{"formula": "F-substituted Cl:Si(100)-(2×1) (6.8 F/nm² replacing Cl, originally one Cl per dimer atom)", "case": "recoil ejection of F from the surface, kick along the outward normal to the F atom, which has 1 F-Si bond to the surface and is outermost, 1.18 nm² cell at 0 K", "xc": "HSE06 on r²SCAN geometries", "remark": "the same calculation in r2SCAN missed its lab check on differences between elements' cohesive energies", "frozen-atom removal energy (to take neutral F far away with every atom frozen) [eV]": 5.61}